- ScRuAuZn intermetallic (No. 47): DFT (r2SCAN) 3d-projected electron count per Zn site in the occupied bands 10, EF-referenced center of mass of the occupied Zn 3d partial DOS -7.37 eV
- C4H14Br2N2NiO6 (No. 14): r²SCAN+U+rVV10 2p-projected electron count per C site in the occupied bands 2.3, band center ε_2p − E_VBM of occupied C states -5.75 eV, 2p-projected electron count per O site in the occupied bands 4.8, band center ε_2p − E_VBM of occupied O states -3.70 eV, 4p-projected electron count per Br site in the occupied bands 5.7, band center ε_4p − E_VBM of occupied Br states -0.80 eV
- Ti5Ge2Si2 (No. 64): DFT (r2SCAN) 3p-projected electron count per Si site in the occupied bands 3.1, EF-referenced center of mass of the occupied Si 3p partial DOS -3.33 eV
- K3YBi2S6 (potassium yttrium bismuth sulfide) (No. 12): r²SCAN+rVV10 3p-projected electron count per K site in the occupied bands 6.0, band center ε_3p − E_VBM of occupied K states -13.00 eV, 4d-projected electron count per Y site in the occupied bands 1.7, 6s-projected electron count per Bi site in the occupied bands 2.0, band center ε_6s − E_VBM of occupied Bi states -9.45 eV, 6p-projected electron count per Bi site in the occupied bands 2.1
- Ca2Pd2Pt intermetallic (No. 71): DFT (r2SCAN) 4d-projected electron count per Pd site in the occupied bands 9.5, EF-referenced center of mass of the occupied Pd 4d partial DOS -2.90 eV, 5d-projected electron count per Pt site in the occupied bands 9.3, EF-referenced center of mass of the occupied Pt 5d partial DOS -2.73 eV
- HfNa2GeSe4 (No. 10): DFT (r2SCAN) 5d-projected electron count per Hf site in the occupied bands 2.6, 4s-projected electron count per Ge site in the occupied bands 1.9, band center ε_4s − E_VBM of occupied Ge states -6.60 eV, 4p-projected electron count per Ge site in the occupied bands 1.8, 4p-projected electron count per Se site in the occupied bands 4.8, band center ε_4p − E_VBM of occupied Se states -2.99 eV
- K4Pa3NpSe8 (potassium protactinium neptunium selenide) (No. 166): r²SCAN+rVV10 3p-projected electron count per K site in the occupied bands 6.0, band center ε_3p − E_VBM of occupied K states -15.22 eV, 6d-projected electron count per Pa site in the occupied bands 2.5, 5f-projected electron count per Pa site in the occupied bands 1.8, band center ε_5f − E_VBM of occupied Pa states -0.85 eV, 6d-projected electron count per Np site in the occupied bands 2.0
- Ca3AgP (calcium silver phosphide) (No. 62): r²SCAN+rVV10 4d-projected electron count per Ag site in the occupied bands 9.9, EF-referenced center of mass of the occupied Ag 4d partial DOS -5.13 eV, 3p-projected electron count per P site in the occupied bands 5.0, EF-referenced center of mass of the occupied P 3p partial DOS -2.63 eV
- HfZrIrPd (F-43m): DFT (r2SCAN) 5d-projected electron count per Hf site in the occupied bands 2.9, EF-referenced center of mass of the occupied Hf 5d partial DOS -3.19 eV, 4d-projected electron count per Zr site in the occupied bands 3.0, EF-referenced center of mass of the occupied Zr 4d partial DOS -3.07 eV, 5d-projected electron count per Ir site in the occupied bands 7.9, EF-referenced center of mass of the occupied Ir 5d partial DOS -3.57 eV
- HgSbP (P3m1): r²SCAN+rVV10 5d-projected electron count per Hg site in the occupied bands 9.9, EF-referenced center of mass of the occupied Hg 5d partial DOS -7.23 eV, 5s-projected electron count per Sb site in the occupied bands 1.8, EF-referenced center of mass of the occupied Sb 5s partial DOS -9.48 eV, 5p-projected electron count per Sb site in the occupied bands 3.1, EF-referenced center of mass of the occupied Sb 5p partial DOS -4.21 eV
- K4InPu3O12 (potassium indium plutonium oxide) (No. 2): r²SCAN+U 3p-projected electron count per K site in the occupied bands 5.9, band center ε_3p − E_VBM of occupied K states -12.07 eV, 5s-projected electron count per In site in the occupied bands 0.6, band center ε_5s − E_VBM of occupied In states -5.40 eV, 5p-projected electron count per In site in the occupied bands 0.7, band center ε_5p − E_VBM of occupied In states -3.51 eV
- C29H29NO8S2 (No. 1): r²SCAN+rVV10 2p-projected electron count per N site in the occupied bands 3.6, band center ε_2p − E_VBM of occupied N states -4.58 eV, 3p-projected electron count per S site in the occupied bands 1.5, band center ε_3p − E_VBM of occupied S states -7.05 eV
- C10H10F2O6 (No. 2): r²SCAN+rVV10 2p-projected electron count per F site in the occupied bands 5.3, band center ε_2p − E_VBM of occupied F states -5.14 eV
- Sr2AgZnF8 (strontium silver zinc fluoride) (No. 2): DFT (r2SCAN) 4d-projected electron count per Ag site in the occupied bands 9.3, band center ε_4d − E_VBM of occupied Ag states -2.40 eV, 3d-projected electron count per Zn site in the occupied bands 9.9, band center ε_3d − E_VBM of occupied Zn states -3.94 eV, 2p-projected electron count per F site in the occupied bands 5.7, band center ε_2p − E_VBM of occupied F states -2.76 eV
- SrLa4Y3Te8 (strontium lanthanum yttrium telluride) (No. 166): r²SCAN+rVV10 5d-projected electron count per La site in the occupied bands 2.3, 4f-projected electron count per La site in the occupied bands 0.2, EF-referenced center of mass of the occupied La 4f partial DOS -1.99 eV, 4d-projected electron count per Y site in the occupied bands 2.2, 5s-projected electron count per Te site in the occupied bands 1.6, EF-referenced center of mass of the occupied Te 5s partial DOS -12.51 eV
- Sr2ScAu4Ga3 (P-4m2): DFT (r2SCAN) 4p-projected electron count per Ga site in the occupied bands 2.7, EF-referenced center of mass of the occupied Ga 4p partial DOS -2.79 eV
- Eu5Rh2 intermetallic (No. 15): DFT (r2SCAN) 5d-projected electron count per Eu site in the occupied bands 1.5, EF-referenced center of mass of the occupied Eu 5d partial DOS -1.60 eV, 4f-projected electron count per Eu site in the occupied bands 6.8, EF-referenced center of mass of the occupied Eu 4f partial DOS -0.38 eV, 4d-projected electron count per Rh site in the occupied bands 8.4, EF-referenced center of mass of the occupied Rh 4d partial DOS -2.08 eV
- Gd2ReB6 (Pbam): DFT (r2SCAN) 2p-projected electron count per B site in the occupied bands 2.4, EF-referenced center of mass of the occupied B 2p partial DOS -3.73 eV
- Cs3RbCd2Pb2 intermetallic (No. 6): DFT (r2SCAN) 6s-projected electron count per Pb site in the occupied bands 1.8, band center ε_6s − E_VBM of occupied Pb states -7.86 eV, 6p-projected electron count per Pb site in the occupied bands 3.9, band center ε_6p − E_VBM of occupied Pb states -0.88 eV
- ScMgIrPt intermetallic (No. 99): DFT (r2SCAN) 3d-projected electron count per Sc site in the occupied bands 1.9, EF-referenced center of mass of the occupied Sc 3d partial DOS -2.89 eV, 5d-projected electron count per Ir site in the occupied bands 8.3, EF-referenced center of mass of the occupied Ir 5d partial DOS -2.68 eV, 5d-projected electron count per Pt site in the occupied bands 9.2, EF-referenced center of mass of the occupied Pt 5d partial DOS -3.58 eV
- LaCmO2Cl2 (No. 99): DFT (r2SCAN) Cm 5f electron count per atom (filled states) 7.1, ε_5f − E_VBM (Cm, occupied states) -0.77 eV, 2p-projected electron count per O site in the occupied bands 4.7, band center ε_2p − E_VBM of occupied O states -1.79 eV, 3p-projected electron count per Cl site in the occupied bands 5.4, band center ε_3p − E_VBM of occupied Cl states -2.38 eV
- YbFe6Ga6 intermetallic (No. 71): DFT (r2SCAN) 4s-projected electron count per Ga site in the occupied bands 1.1, EF-referenced center of mass of the occupied Ga 4s partial DOS -6.57 eV, 4p-projected electron count per Ga site in the occupied bands 2.3, EF-referenced center of mass of the occupied Ga 4p partial DOS -3.46 eV
- Sc3Ru2Ga intermetallic (No. 123): DFT (r2SCAN) 3d-projected electron count per Sc site in the occupied bands 1.8, EF-referenced center of mass of the occupied Sc 3d partial DOS -1.89 eV, 4d-projected electron count per Ru site in the occupied bands 7.5, EF-referenced center of mass of the occupied Ru 4d partial DOS -1.91 eV, 4s-projected electron count per Ga site in the occupied bands 1.2, EF-referenced center of mass of the occupied Ga 4s partial DOS -6.39 eV
- Li2CsCl2F (No. 63): r²SCAN+rVV10 5p-projected electron count per Cs site in the occupied bands 6.0, band center ε_5p − E_VBM of occupied Cs states -5.68 eV, 3p-projected electron count per Cl site in the occupied bands 5.8, band center ε_3p − E_VBM of occupied Cl states -0.62 eV, 2p-projected electron count per F site in the occupied bands 5.9, band center ε_2p − E_VBM of occupied F states -2.92 eV
- Nb13Pd3 (Amm2): DFT (r2SCAN) 4d-projected electron count per Nb site in the occupied bands 4.2, EF-referenced center of mass of the occupied Nb 4d partial DOS -1.96 eV, 4d-projected electron count per Pd site in the occupied bands 9.1, EF-referenced center of mass of the occupied Pd 4d partial DOS -3.76 eV
- Sc4GeSeS2 (P2/m): DFT (r2SCAN) 4p-projected electron count per Se site in the occupied bands 4.7, EF-referenced center of mass of the occupied Se 4p partial DOS -4.88 eV, 3p-projected electron count per S site in the occupied bands 4.8, EF-referenced center of mass of the occupied S 3p partial DOS -5.39 eV
- C7H7NO2 (No. 4): r²SCAN+rVV10 2p-projected electron count per N site in the occupied bands 3.6, band center ε_2p − E_VBM of occupied N states -3.59 eV
- BaS (barium sulfide) (No. 194): r²SCAN+rVV10 5p-projected electron count per Ba site in the occupied bands 6.0, band center ε_5p − E_VBM of occupied Ba states -12.07 eV, 3p-projected electron count per S site in the occupied bands 5.5, band center ε_3p − E_VBM of occupied S states -1.20 eV
- YTiGe (P4/nmm): DFT (r2SCAN) 4p-projected electron count per Ge site in the occupied bands 3.3, EF-referenced center of mass of the occupied Ge 4p partial DOS -2.40 eV
- AgCoPO4 (P-1): r²SCAN+U 4d-projected electron count per Ag site in the occupied bands 9.9, band center ε_4d − E_VBM of occupied Ag states -1.95 eV, 3d-projected electron count per Co site in the occupied bands 7.2, band center ε_3d − E_VBM of occupied Co states -3.03 eV, 3p-projected electron count per P site in the occupied bands 1.0, band center ε_3p − E_VBM of occupied P states -6.38 eV
- UMnGa5 intermetallic (No. 123): DFT (r2SCAN) 4s-projected electron count per Ga site in the occupied bands 1.1, EF-referenced center of mass of the occupied Ga 4s partial DOS -6.13 eV, 4p-projected electron count per Ga site in the occupied bands 1.9, EF-referenced center of mass of the occupied Ga 4p partial DOS -3.08 eV
- MgZr2Rh intermetallic (No. 99): DFT (r2SCAN) 4d-projected electron count per Zr site in the occupied bands 3.1, EF-referenced center of mass of the occupied Zr 4d partial DOS -1.60 eV, 4d-projected electron count per Rh site in the occupied bands 8.5, EF-referenced center of mass of the occupied Rh 4d partial DOS -2.73 eV